Calculated properties

amorphous In-Ga oxide (In:Ga = 1:2), In atom (neighbours O at 2.02, 2.06, 2.10, 2.16 and 2.28 Å; nearest metal Ga at 3.11 Å; 2.38 Å from the defect) at an O vacancy (charge +2; the missing O was bonded to 1 In and 2 Ga; nearest metals In at 2.4 Å, Ga at 2.5 Å, Ga at 2.6 Å, Ga at 2.8 Å and Ga at 3.2 Å) by LAK ΔSCF on r2SCAN geometries (remark: not checked against measurements; a learned potential made the glass; includes a lasting rearrangement of the glass; without the cell's charged background, about 0.2 eV higher per unit of positive charge) → core-electron binding energy shift ΔCEBE of In 3d from the In mean in the defect-free film -0.20 eV
amorphous phase of In-Ga-Zn-O with 2:1:2 cation stoichiometry, In atom (neighbours O at 2.09, 2.18, 2.20, 2.22 and 2.33 Å; H at 1.81 Å; nearest metal Zn at 2.89 Å; 1.81 Å from the defect) at an O vacancy holding one H (charge +1; as H on metal; the missing O was bonded to 2 In and 1 Ga; nearest metals In at 2.0 Å, Ga at 2.0 Å, In at 2.1 Å, Ga at 3.2 Å and Zn at 3.6 Å) by LAK ΔSCF on r2SCAN geometries (remark: not checked against measurements; a learned potential made the glass; includes a lasting rearrangement of the glass; without the cell's charged background, about 0.2 eV higher per unit of positive charge) → core-electron binding energy shift ΔCEBE of In 3d from the In mean in the defect-free film -0.14 eV
HfO2 on In2O3 (both amorphous), In atom (bonded to 5 O at 2.11 to 2.34 Å; 2.8 Å from the defect's centre; 3.4 Å into the amorphous In2O3 from the interface) at an O vacancy with 2 N in place of 2 O beside it (charge +5; spin moment 1 μB; 0.7 Å into the amorphous In2O3 from the interface) in a stack by r2SCAN ΔSCF on HSE06 geometries (remark: atoms' shifts narrowly missed their lab check; one small model of the interface; the mean of any spin-split line; includes a wider rearrangement of the stack; an unsure alignment; atoms move off their sites; the defect has rebonded away from its first site) → In 3d CLS vs. the same atom with the defect absent 0.85 eV
amorphous In-Zn-O with In:Zn = 2:1, In atom (with a share of the trapped electrons; neighbours O at 2.14, 2.18, 2.21 and 2.33 Å; nearest metal In at 2.94 Å; 1.91 Å from the defect) at an O vacancy (charge 0; the missing O was bonded to 2 In and 1 Zn; nearest metals In at 1.5 Å, In at 1.9 Å, Zn at 2.1 Å, Zn at 3.6 Å and In at 3.6 Å) by r2SCAN ΔSCF (remark: not checked against measurements; a learned potential made the glass; includes a lasting rearrangement of the glass) → core-electron binding energy shift ΔCEBE of In 3d from the In mean in the defect-free film -0.47 eV
amorphous In2O3, In atom (with a share of the trapped electrons; neighbours O at 2.11, 2.23, 2.23, 2.28 and 2.42 Å; nearest metal In at 3.22 Å; 1.95 Å from the defect) at an O vacancy (charge 0; the missing O was bonded to 4 In; nearest metals In at 1.8 Å, In at 1.9 Å, In at 2.2 Å, In at 2.9 Å and In at 3.5 Å) by LAK ΔSCF on r2SCAN geometries (remark: not checked against measurements; a learned potential made the glass; it may ionize in a larger cell) → core-electron binding energy shift ΔCEBE of In 3d from the In mean in the defect-free film -0.51 eV
amorphous In-Ga-Zn oxide (In:Ga:Zn = 2:1:3), In atom (neighbours O at 2.11, 2.14, 2.18, 2.18, 2.43 and 2.58 Å; nearest metal Zn at 3.20 Å; 2.19 Å from the defect) at an O vacancy (charge +2; the missing O was bonded to 3 In and 1 Zn; nearest metals In at 2.2 Å, Zn at 2.4 Å, In at 2.4 Å, In at 2.5 Å and Zn at 2.8 Å) by r2SCAN ΔSCF (remark: not checked against measurements; a learned potential made the glass; without the cell's charged background, about 0.2 eV higher per unit of positive charge) → core-electron binding energy shift ΔCEBE of In 3d from the In mean in the defect-free film 0.61 eV
amorphous In-Ga-Zn oxide (In:Ga:Zn = 3:2:1), In atom (with a share of the trapped electrons; neighbours O at 2.12, 2.18, 2.20 and 2.32 Å; nearest metal Ga at 2.68 Å; 2.12 Å from the defect) at an O vacancy (charge 0; the missing O was bonded to 2 In, 1 Ga and 1 Zn; nearest metals Ga at 1.5 Å, In at 2.1 Å, In at 2.6 Å, Zn at 2.9 Å and Zn at 3.0 Å) by r2SCAN ΔSCF (remark: not checked against measurements; a learned potential made the glass) → core-electron binding energy shift ΔCEBE of In 3d from the In mean in the defect-free film -0.37 eV
amorphous phase of In-Ga-Zn-O with 3:1:1 cation stoichiometry, In atom (neighbours O at 2.07, 2.07, 2.11, 2.19 and 2.22 Å; nearest metal Zn at 3.06 Å; 2.64 Å from the defect) at interstitial H (charge +1; as a hydroxyl; nearest metals In at 2.6 Å, Ga at 2.7 Å, In at 2.7 Å, In at 2.8 Å and In at 2.8 Å) by r2SCAN ΔSCF (remark: not checked against measurements; a learned potential made the glass; without the cell's charged background, about 0.2 eV higher per unit of positive charge) → core-electron binding energy shift ΔCEBE of In 3d from the In mean in the defect-free film 0.11 eV
CuAu-type InGaAs2, complex formed by a missing Ga atom and As-site Te, In and Ga in alternate (001) planes (the real alloy is mostly random), charge -2, atom: In with 3 As at 2.62 to 2.63 Å and 1 Te at 2.80 Å, 2.8 Å from the defect by PBEsol ΔSCF on r2SCAN geometries (remark: such values missed their lab check, which had only other elements; one k-point can split like atoms by about 0.3 eV) → In 3d core-level shift relative to the perfect crystal -0.24 eV
amorphous phase of In-Ga-Zn-O with 2:1:1 cation stoichiometry, In atom (neighbours O at 2.06, 2.09, 2.14, 2.16 and 2.40 Å; nearest metal Zn at 3.26 Å; 3.02 Å from the defect) at interstitial H (charge +1; as a hydroxyl; nearest metals Zn at 2.6 Å, In at 2.7 Å, In at 3.0 Å, In at 3.0 Å and In at 3.0 Å) by r2SCAN ΔSCF (remark: not checked against measurements; a learned potential made the glass; includes a lasting rearrangement of the glass; without the cell's charged background, about 0.2 eV higher per unit of positive charge) → core-electron binding energy shift ΔCEBE of In 3d from the In mean in the defect-free film 0.07 eV
amorphous In-Ga-O with In:Ga = 3:1, metal with a share of the trapped electrons at an O vacancy holding one H (charge -1; with two electrons trapped on metals) by HSE06 ΔSCF on r2SCAN geometries (remark: not checked against measurements; a learned potential made the glass; without the cell's charged background, about 0.2 eV higher per unit of positive charge; most sites may ionize in a larger cell; some sites aren't minima in HSE06; some sites include a lasting rearrangement of the glass; most sites are probably less stable than at charge +1) → average In 3d chemical shift for indium bonded to 3 O (3 sites, relative to the mean indium binding energy in the defect-free film) -0.41 eV, average In 3d chemical shift for indium bonded to 4 O (14 sites, relative to the mean indium binding energy in the defect-free film) -0.60 eV, average In 3d chemical shift for indium bonded to 5 O (6 sites, relative to the mean indium binding energy in the defect-free film) -0.49 eV
simulation model 2 of a non-crystalline SiO2 layer over non-crystalline InGaZnO4, In atom (bonded to 1 H at 1.91 Å and 5 O at 2.08 to 2.37 Å; bonded to the added H; 2.6 Å into the amorphous InGaZnO4 from the interface) at an O vacancy with added H (charge +1; 1.0 Å into the amorphous InGaZnO4 from the interface) in a stack by PBEsol ΔSCF on HSE06 geometries (remark: atoms' shifts narrowly missed their lab check; one small model of the interface; includes a wider rearrangement of the stack) → In 3d chemical shift from the average binding energy in the bulk-like region of the amorphous InGaZnO4 in the absence of the defect 0.42 eV, ΔE_init(In 3d) relative to the mean binding energy inside defect-free a-InGaZnO4 0.51 eV, In 3d CLS, screening part (ref. mean line inside defect-free a-InGaZnO4) -0.09 eV
amorphous In-Zn-O with In:Zn = 5:1, In atom (with a share of the trapped electrons; neighbours O at 2.06, 2.11, 2.20 and 2.21 Å; nearest metal Zn at 3.06 Å; 2.06 Å from the defect) at an O vacancy (charge 0; the missing O was bonded to 3 In and 1 Zn; nearest metals In at 2.1 Å, Zn at 2.1 Å, In at 2.1 Å, In at 2.4 Å and In at 3.8 Å) by r2SCAN ΔSCF (remark: not checked against measurements; a learned potential made the glass; it may ionize in a larger cell) → core-electron binding energy shift ΔCEBE of In 3d from the In mean in the defect-free film -0.49 eV
amorphous phase of In-Ga-Zn-O with 4:1:1 cation stoichiometry, In atom (neighbours O at 2.11, 2.21, 2.22 and 2.23 Å; H at 1.80 Å; nearest metal In at 3.29 Å; 1.8 Å from the defect) at interstitial H (charge -1; as H on metal; nearest metals In at 1.8 Å, In at 3.1 Å, In at 3.4 Å, In at 3.5 Å and In at 3.5 Å) by r2SCAN ΔSCF (remark: not checked against measurements; a learned potential made the glass; usually not the lowest form at this charge; without the cell's charged background, about 0.2 eV higher per unit of positive charge) → core-electron binding energy shift ΔCEBE of In 3d from the In mean in the defect-free film -0.28 eV